cubic Ti₃Sn (Pm3̄n)
functional: PET-OMAD-S (machine-learned potential)
remark: without LO-TO splitting
highest optical phonon frequency at Γ: 272 1/cm

tetragonal Na₂PbOTe (P4/mmm)
functional: PBEsol
remark: without LO-TO splitting
highest optical phonon frequency at Γ: 308 1/cm

tetragonal AgCuTlInS₄ (I4̄), using the AgCuTlInSe₄ cell parameters
functional: PBEsol
remark: without LO-TO splitting
highest optical phonon frequency at Γ: 252 1/cm

tetragonal BaLaPd₂ (P4/mmm)
functional: PET-MAD-S 1.6 (machine-learned potential)
remark: without LO-TO splitting
highest optical phonon frequency at Γ: 130 1/cm

monoclinic TlSbF₄ (C2), -1% (001) biaxial strain
functional: PBEsol
remark: doubtful: it relaxed to a cell whose proportions differ from the given one's by over 8%; without LO-TO splitting
highest optical phonon frequency at Γ: 468 1/cm

tetragonal ZnZrNi₂ (P4/mmm)
functional: PBEsol
remark: without LO-TO splitting
highest optical phonon frequency at Γ: 219 1/cm

tetragonal Cu₃BS₄ (I4̄2m)
functional: PBEsol
remark: without LO-TO splitting
highest optical phonon frequency at Γ: 631 1/cm

CdZn4SeTe4 (R3m), +2.4% biaxial strain in the (10-10) plane
functional: Stillinger-Weber (force field)
remark: without LO-TO splitting
highest optical phonon frequency at Γ: 296 1/cm